Computed values

According to r²SCAN, Al2Ba3F12 (Pnnm) has a vibrational frequency with the highest IR intensity of 590 1/cm, an integrated IR intensity (strongest peak) of 698 km/mol, a ΣI_IR of 4776 km/mol and a max. polar LO freq. of 701 1/cm.

According to PBEsol + SOC, Pt2CuAl (P4/mmm) has a resistivity at 300 K with current parallel to a of 15 micro-ohm cm and a c-axis resistivity at 300 K of 11 micro-ohm cm.